| compound | space group | case | theory | remark | result |
|---|---|---|---|---|---|
| 4L GaSe (AbbA BccB CbbC AccA stacking) | - | stacking notation starts at the bottom, capitals mark anions | r2SCAN+rVV10 | not checked against measurements | valence band edge vs. the vacuum level above the top surface (at 0.07 of the way along Γ→K) -5.487 eV; fraction of the VBM state localized on layer 1 from the bottom 14 %; fraction of the VBM state localized on layer 2 from the bottom 36 %; fraction of the VBM state localized on layer 3 from the bottom 36 %; fraction of the VBM state localized on layer 4 from the bottom 14 %; energy of the conduction band bottom at the zone centre with the top-side vacuum level set to zero -3.771 eV |
| a-Ga-Zn-O (cation ratio Ga:Zn = 1:2) | - | Zn atom (neighbours O at 1.94, 1.97, 1.99 and 2.02 Å; nearest metal Zn at 2.72 Å; 4.17 Å from the defect) at an O vacancy with one H 2.1 Å away (charge 0; as H on metal; the missing O was bonded to 1 Ga and 3 Zn; the metals nearest to the vacant site are Ga at 1.7 Å, Zn at 2.1 Å, Zn at 2.4 Å, Zn at 2.4 Å and Zn at 3.3 Å) | r2SCAN | a learned potential made the glass; it may ionize in a larger cell; this form is never the stable one in HSE06 | integrated s spin density within the atom's PAW sphere 0.006 electrons; p component of the local spin magnetization in the PAW sphere 0.004 electrons; d spin density integrated over the atom's PAW sphere 0.001 electrons |
| baddeleyite-type hafnia | - | Si_Hf–Si_Hf center, charge +1, spin 1/2, about C1 symmetry, nucleus: Hf with 7 O at 2.01 to 2.27 Å, 2.27 Å from the atom with the most spin | DD-PBE0 on HSE06 geometries | the isotropic part lacks core polarization | A_iso(¹⁷⁷Hf) -20.6 MHz; ¹⁷⁷Hf anisotropic hyperfine parameter b (A∥ = a + 2b) -0.97 MHz |
| ZnSnO₃ with an amorphous structure | - | reaction Sn-O + HF → Sn-F + H-O of one molecule with one Sn-O bond, one Sn–O site (2 Å) chosen for a low transition state, Sn attacked and bonded to 5 O, O leaving and bonded to 2 Sn and 1 Zn at 126° and 132° to the bond, measured in the product | r2SCAN+rVV10 | a learned potential made the glass; the molecule falls apart with no barrier; the attacked bond doesn't fully break | Bader charge on the attacked Sn atom 2.56 e; Bader charge q(O) of the leaving atom -1.29 e; Bader charge q of the F from the incoming molecule -0.80 e; Bader charge on the transferred H atom 0.64 e |
| amorphous In-Ga-Zn-O (In:Ga:Zn = 3:2:1) | - | 14 non-hydroxyl O atoms (those within 4 Å of the defect) at interstitial H (charge +1; as a hydroxyl; nearest metals Ga at 2.4 Å, In at 2.6 Å, Ga at 2.7 Å, Ga at 3.1 Å and Ga at 3.2 Å) | r2SCAN | not checked against measurements; a learned potential made the glass; includes a lasting rearrangement of the glass; without the cell's charged background, about 0.2 eV higher per unit of positive charge | average initial-state O 1s core-level binding energy shift relative to the same atoms in the defect-free structure 0.09 eV |
| a free-standing (100) film of 6 cation layers cut from θ (C2/m) Al2O3 | - | indexed on a 11.8 × 2.9 × 5.6 Å cell, 2×1 cell, with 1 × (O replaced by 2 Cl) on each face per 33 Å² cell | LDA on r2SCAN+rVV10 geometries | not checked against measurements | surface energy γ (mean of both faces, relative to the crystal and free HCl and H2O at 0 K) 1.06 J/m^2; energy relative to the bulk α (corundum, R3̄c) phase and free HCl and H₂O at 0 K 307.8 meV per cation; relative energy of the source crystal with respect to bulk corundum-type α (R3̄c) 127.8 meV per cation; reaction energy ΔEr of the pristine film with HCl, releasing H₂O, per O replaced by 2 Cl (negative if favourable) 0.303 eV; magnitude of the vacuum-level step across the film 0.00 eV |
| zinc-blende GeSi | F-43m | S on Ge's site, ordered model, neutral | r2SCAN | rough, as its electronic state depends on the k-points; rough, as a distortion around the defect is nearly unstable; sensitive to a small gap between the defect's levels | on-site force constant of S along the softest direction 2.8 eV/Å²; on-site force constant of S along the intermediate principal axis 2.8 eV/Å²; on-site IFC of S (stiffest axis) 5.8 eV/Å² |
| cubic Y2O3 | Ia-3 | In migration by the interstitial mechanism, path: the lowest for long-range travel, charge +3 | PBEsol | not checked against measurements | lowest principal component of the activation elastic dipole tensor, transition state minus the orientation average of the ground state (positive if the crystal expands) -5.7 eV; second-largest eigenvalue of the migration dipole tensor P_sad − ⟨Pgs⟩, ground state averaged over its orientations, positive sign for dilation 4.7 eV; max. principal value of the migration dipole tensor, transition state minus orientational average of the ground state (> 0 for expansion) 17.2 eV |
| rutile TiO₂ supercell (16 formula units) with 1 Gd and 1 Ta substituting for Ti atoms | - | lowest-energy arrangement identified, zero stress, space group Cm (No. 8) | PBEsol | not checked against measurements; the rutile cell can't hold a distortion that may lower it | lowest non-acoustic phonon frequency at the gamma point (48-atom cell, LO-TO splitting omitted) 39 cm⁻¹; highest Γ-point optical phonon frequency (48-atom cell, without LO-TO splitting) 820 cm⁻¹ |
| monoclinic zirconium dioxide | - | Nᵢ, μ_tot(q = +5) = 0 μB, μ_tot(q = +4) = 1 μB, q = +5 in a metastable atomic configuration | HSE06 | a lower electronic state was found; one charge is never the lowest (negative U); an unsure charge correction; such values missed their lab check | relaxation energy in charge state +5, from the equilibrium geometry of charge state +4 1.62 eV; Huang-Rhys parameter for charge state +5, from the relaxed geometry of charge state +4 32; effective phonon energy ħΩ in charge state +5, along the +5/+4 configuration coordinate 47 meV; relaxation energy in charge state +4, from the equilibrium geometry of charge state +5 1.56 eV; Huang-Rhys parameter for charge state +4, from the relaxed geometry of charge state +5 30; effective phonon energy ħΩ in charge state +4, along the +5/+4 configuration coordinate 48 meV |
| the aqueous cleavage of the Si-N bond of Si(NH2)3-NHSi(OH)3 (a cluster model of silicon nitride) by HF with H3O⁺ | - | 3 further explicit waters, etchant at 1 mol/L, its parts already together, associative path | PBE0-D3(BJ)/SMD//B3LYP-D4 | this method missed its lab check; in ωB97M-V/SMD it lies below a neighboring minimum, so is no barrier from that side | relative Gibbs energy of TS4 (2 H transfers, 25 °C, separated reactants taken as zero) -104.3 kJ mol⁻¹; ΔG(TS6) vs. separated reactants, H transfer, T = 25 °C -135.2 kJ mol⁻¹ |
| threefold-coordinated Si atom with one dangling bond and three O neighbours, near the interface between SiO₂ and Si(110) | - | 4.3 Å into the amorphous SiO2 from interface 2, total charge 0, reaction: Si-H + HF → Si-F + H2 | r2SCAN | one path at one site in one model; the reactants have a lower arrangement; not checked against measurements | energy of the initial state with respect to a lone neutral passivated site and a free HF molecule 0.00 eV |